According to DFT (PBEsol), Fe3Co3Ga2C (space group P4mm) has a density of states within about 0.2 eV of the Fermi level of 0.725 states/eV per atom, a spin polarisation near the Fermi level of -62.62 % and a largest spin moment on one atom of 2.428 μB. According to DFT (PBEsol), Y2CdS4 thiospinel (+0.5% biaxial strain in the (001) plane) (remark: doubtful) has a static dielectric constant of 14.4.